PBEsol+SOC run on MoSrF6 in P312, trigonal, under biaxial strain of -0.8% in the (11-20) plane finished: largest spin moment on one atom = 1.663 μB, largest orbital moment on one atom, in size = 0.502 μB
r²SCAN+rVV10 run on MoBaF6 in R-3m, rhombohedral finished: largest spin moment on one atom = 1.284 μB
TASK run on Ba2SrMn2O8 in R-3m, +1.5% biaxial strain in the (0001) plane finished: largest spin moment on one atom = 1.890 μB
TASK run on Mn2GeS4 in I-42m, tetragonal, lattice fixed to that of Mn2GeSe4 finished: largest spin moment on one atom = 4.349 μB [measured: unstrained Mn2GeS4 (orthorhombic, Pnma): ordered moment 4.7 μB (for Mn, 4.2 K)]
EV93 run on MnSr2SO6 in Fm-3m, cubic (remark: not the ground state) finished: largest spin moment on one atom = 4.431 μB
revPBE0 run on MoLi2OF5 in Cm, monoclinic finished: largest spin moment on one atom = 0.939 μB
HSE06 run on ZrNiO3 in R-3, rhombohedral, under biaxial strain of +1% in the (10-10) plane finished: largest spin moment on one atom = 1.759 μB, energy relative to the unstrained cell = 1.772 meV/atom, mean in-plane stress, positive in tension = 2.482 GPa
LDA+U run on VFeF6 in Fm-3m, cubic, lattice fixed to that of FeNbF6 finished: largest spin moment on one atom = 4.360 μB
r²SCAN run on NiPrB2 in Amm2, orthorhombic, lattice fixed to that of PrNiC2 finished: largest spin moment on one atom = 1.808 μB
r²SCAN+rVV10 run on BiFe2SbO8 in Immm, orthorhombic, uniaxial [100] strain of +2.4%, laterally clamped finished: largest spin moment on one atom = 4.058 μB, energy relative to the unstrained cell = 7.917 meV/atom, uniaxial stress, positive in tension = 8.982 GPa
HSE06 run on Ce2O2Se in P-3m1, trigonal, lattice fixed to that of Ce2O2S finished: largest spin moment on one atom = 0.901 μB
PBEsol+U run on MnCs2F2Cl4 in I4/mmm, tetragonal finished: largest spin moment on one atom = 3.157 μB
HSE06 run on M'-type TaGdO4, under biaxial strain of +2% in the (001) plane finished: largest spin moment on one atom = 6.939 μB, energy relative to the unstrained cell = 7.614 meV/atom, mean in-plane stress, positive in tension = 4.635 GPa
BEEF-vdW run on MoRb2F4Br2 in I4/mmm, tetragonal finished: largest spin moment on one atom = 1.673 μB
MS1 run on NaRuF6 in R-3 finished: largest spin moment on one atom = 2.170 μB
LDA run on Sc3CoIn2 in P4/mmm, -2.4% biaxial strain in the (110) plane finished: largest spin moment on one atom = 0.000 μB
RS-DDH run on CuSiO3 in Pmma, orthorhombic, under biaxial strain of +0.5% in the (001) plane (remark: not the ground state) finished: largest spin moment on one atom = 0.780 μB
r²SCAN+rVV10 run on CoMg2Sr3O6 in C2, monoclinic finished: largest spin moment on one atom = 2.416 μB, energy of mixing from SrMgO2 and SrCoO2 in the P3121 structure = -2.672 meV/atom
LAK run on FeGa2Se4 in P-42m (remark: not the ground state) finished: largest spin moment on one atom = 3.451 μB
r²SCAN+SOC run on Rh2CaO6 in P-31m, trigonal finished: largest spin moment on one atom = 0.976 μB, largest orbital moment on one atom, in size = 0.023 μB
HSE06 run on Cu3As2O8 in P-1, triclinic (remark: not the ground state) finished: largest spin moment on one atom = 0.788 μB
HSE06 run on rhombohedral NiF3 in R-3c, rhombohedral finished: largest spin moment on one atom = 1.127 μB
MN15 run on HFeO2 in P1, triclinic finished: largest spin moment on one atom = 4.194 μB [measured: HFeO2 (goethite, Pnma): ordered moment 3.8 μB (for Fe)]
r²SCAN run on Bi2AgRuO6 in R3, rhombohedral finished: largest spin moment on one atom = 1.643 μB